DFT results

crystal & symmetry & functional & calculated largest spacing between adjacent energy levels near the Fermi level [eV] & calculated energy gap between occupied and unoccupied states [eV] \\
\hline
rhombohedral YAgF$_{4}$ & R$\bar{3}$m & HSE & 4.407 & 4.407 \\
triclinic GaAlAs$_{2}$ & P1 & HSE & 1.627 & 1.627 \\
rhombohedral Hf$_{2}$ZrS$_{6}$ & R$\bar{3}$ & HSE06@PBE & 1.728 & 1.728 \\
trigonal ScGa$_{2}$AlN$_{4}$ & P3m1 & GGA-PBE & 2.374 & 2.374 \\